## Y2Ni3RhSi4 (P-4m2)
r2SCAN results
elastic constant C11: 261 GPa
elastic constant C12: 79.9 GPa
elastic constant C13: 121 GPa
elastic constant C33: 241 GPa
elastic constant C44: 100 GPa
elastic constant C66: 76.1 GPa